Computed values

At the PBEsol level, ErMg3Te4 [Cmmm] shows a calculated electronic band gap of 0.00 eV.
At the HISS level, Sr2PtAuGa12 [I4/mmm] (+1% biaxial strain in the (100) plane) shows a calculated electronic band gap of 0.00 eV.
At the GW (G0W0 from r²SCAN) level, Pb2ScO3F [P4/nmm] shows a calculated electronic band gap of 2.78 eV.
According to rev-vdW-DF2, Pt3S3Se2Te [P3m1] has a calculated electronic band gap of 0.00 eV.